DFT results

reaction TiCpCl3* + H* → TiCl3* + CpH* on Si-terminated TiSi(210) (axes b < c < a) by harmonic transition-state theory on rev-vdW-DF2 (remark: this method missed its lab check on barriers; the saddle is only one stage's, and another may be higher; a lower path, on which other bonds change too, may exist; a much lower path may exist; DFT didn't follow the whole path) -> log10 of the site-normalized forward rate constant in s⁻¹ at unit coverages, 200 °C -1.0, log10 of the site-normalized forward rate constant in s⁻¹ at unit coverages, 300 °C 1.5, log10 of the site-normalized forward rate constant in s⁻¹ at unit coverages, 400 °C 3.3, base-10 logarithm of the per-site reverse rate constant in s⁻¹ at 300 °C and unit coverages 5.0
bixbyite In2O3 (space group Ia-3), pair made of a C-on-O substitution and an Al-on-In substitution, charge +4, C1 symmetry, local vibrational mode: the highest of 7 found about its light atoms, mainly a stretch of O-C by HSE06 at r²SCAN's lattice (remark: its lab check passed, but had no case like this; further local modes may be missing) -> harmonic wavenumber 1458 1/cm
AlH3 adsorbed on Cu(111) by optB88-vdW//rev-vdW-DF2 (remark: the same calculation in rev-vdW-DF2 missed its lab check; some starts fell apart, so it may be short-lived) -> adsorbate binding energy (negative = attractive) -1.68 eV, E_form (ref. Al(s), H2(g)) -0.47 eV
the reaction chain-C6* → 2 CCC* on Ni/Si-terminated NiSi(111), chain-C6: a chain of bare carbon atoms by harmonic transition-state theory on RPBE//rev-vdW-DF2 (remark: the surface itself rearranges; the barrier may be too low, as DFT didn't follow the whole path) -> log10 of the forward rate constant in s⁻¹ at 200 °C -2.3, log10 of the forward rate constant in s⁻¹ at 300 °C 0.5, log10 of the forward rate constant in s⁻¹ at 400 °C 2.4, base-10 logarithm of the per-site reverse rate constant in s⁻¹ at 300 °C and unit coverages -4.7
amorphous SiO2 surface with an OH density of 4.1 nm⁻², reaction O-H* + SiH3(NiPr2) → O-SiH3* + HNiPr2 (first ligand exchange), surface cell area 1.45 nm² by RPBE//r²SCAN+rVV10 (remark: r2SCAN+rVV10 missed its lab check on barriers; one patch of a glass that a learned potential made; the reference surface relaxed to a lower form) -> ΔE‡ (from the adsorbed state) 0.25 eV, transition-state energy relative to the separated reactants 0.58 eV, reverse activation barrier measured from the adsorbed final state 0.36 eV, overall barrier height, largest energy difference between any state and a later, higher one, counting desorption 0.58 eV
amorphous oxide of In and Zn in the atomic ratio 2:1, O atom (bonded to 4 In at 2.10 to 2.25 Å), melt-quench model no. 1, without defects by LAK on r²SCAN geometries (remark: such values missed their lab check; a learned potential made the glass) -> nuclear quadrupole coupling constant C_Q of ¹⁷O 2.27 MHz
clean CoSi2(111) with the surface stacking sequence Si/Co/Si, reacted BCl3 (split into BCl2 (on Co and Si) and Cl (on Co and Si)), coverage 0.91 × 10¹⁴ cm⁻² by r²SCAN on r²SCAN+rVV10 geometries (remark: other products may be lower) -> work function Φ of the adsorbate/substrate system 5.11 eV
clean W(110), reaction Mo(CO)6 → Mo(CO)5* + CO* at a full inhibitor layer of benzaldehyde (bound by benzaldehyde → C7H5O* + ½ H2; 2.0 per nm²), 1.48 nm² surface unit cell by rev-vdW-DF2//r²SCAN+rVV10 (remark: not checked against measurements) -> reaction energy with the products still adsorbed, referenced to the separated reactants -1.31 eV
free-standing (110) slab of tetragonal (P42/nmc) ZrO2 with 6 cation layers, hkl for a 3.6 × 3.6 × 5.2 Å cell, adsorbate-free, in-plane cell optimized, areas quoted as cleaved by r²SCAN+rVV10 (remark: not checked against measurements) -> cation interlayer distance d_1,2, counted from the surface and averaged over the two sides of the slab 2.627 Å, cation interlayer distance d_2,3, counted from the surface and averaged over the two sides of the slab 2.585 Å, cation interlayer distance d_3,4, counted from the surface and averaged over the two sides of the slab 2.573 Å
wurtzite AlN (space group P63mc), pair made of a Ge-on-Al substitution and a C-on-N substitution, ground-state structure at each charge state q by DD-r²SCAN (remark: not checked against measurements) -> V_rel (q = 0) 4.0 Å3, slope of the defect formation energy versus biaxial strain in the (001) plane (tensile positive) for charge state 0 -71 meV/%, dE_f/dε for uniaxial stress ∥ [100] (ε > 0 in tension, q = 0, min. over orientations) -26 meV/%, highest slope of formation energy vs. tensile strain among defect orientations, uniaxial stress along [100], charge 0 -23 meV/%
Ga–As oxidation by Br2(aq) in GaAs modeled as the Ga(OH)2(H2O)-AsH2 cluster, microsolvated by 3 additional H2O, c(etchant) = 1 mol/L, oxidation in multiple steps by ωB97M-V/SMD//B3LYP-D4 (remark: this method missed its lab check; no saddle was found, so a constrained structure stands in for it; in ωB97M-V/SMD it lies below a neighboring minimum, so is no barrier from that side; includes the metal's uptake of water; the metal may hold too few waters) -> G_rel(TS2) at 25 °C (As–Br bond making, isolated reactants = 0) -140.0 kJ mol⁻¹
clean Mo(110), reaction MoCl5 → MoCl4* + Cl* at a full inhibitor layer of pyridine (bound by pyridine → C5H4N* + ½ H2; 4.6 per nm²), less one molecule per cell,, 1.54 nm² surface unit cell by optB88-vdW//r²SCAN+rVV10 (remark: not checked against measurements) -> reaction energy with the products still adsorbed, referenced to the separated reactants -2.65 eV
WCl5⁺ + AsH3 + 2e⁻ channel in electron ionization of gas-phase WCl5(AsH3) by ωB97M-V//ωB97X-D3(BJ) (remark: not checked against measurements) -> thermochemical reaction threshold ΔE(0 K) 9.30 eV
gas-phase reaction Ba(NEtMe)2 → Ba(NEtMe) + NEtMe by a collision-limit estimate on ωB97M(2)//PBE0-D3(BJ) (remark: not checked against measurements) -> log₁₀ of the upper-bound high-pressure-limit rate coefficient in s⁻¹ at 200 °C -8.8, log₁₀ of the upper-bound high-pressure-limit rate coefficient in s⁻¹ at 300 °C -3.9, log₁₀ of the upper-bound high-pressure-limit rate coefficient in s⁻¹ at 400 °C -0.4
CH3C adsorbed on Al/Co-terminated CoAl(110) by optB88-vdW//rev-vdW-DF2 (remark: the same calculation in rev-vdW-DF2 missed its lab check) -> ΔEf [CH4(g)/H2(g) reference] 1.23 eV
borophosphosilicate glass (BPSG) with 3 B and 2 P atoms per 14 Si atoms (Si28B6P4O75 cell), one H2O molecule, in the ring of 5 Si, 1 B, 1 P and 7 O atoms forming one cell's bottleneck, centered 2.12 Å from the closest atom of the undeformed glass, with a closest contact of 1.91 Å between H and O by r²SCAN on r²SCAN+rVV10 geometries (remark: not checked against measurements; the glass is a bond-switching model; a lower path may be missing) -> overall permeation barrier along the optimal minimum-energy path (MEP) through the glass, referenced to the isolated gas species 0.20 eV, bottleneck energy of the easiest diffusion path through the glass, relative to the most stable site 0.70 eV